1. Hf2MoAu [Fm-3m]: MACE-MPA-0 (machine-learned potential) cell volume per atom 18.4 A^3/atom
2. Rb2HgGeSe4 [I-42m]: PET-OMat-S (machine-learned potential) G_Hill 7.57 GPa, VRH-averaged elastic modulus E 19.81 GPa, c11 27.99 GPa, c12 9.99 GPa, c13 6.31 GPa, c33 61.00 GPa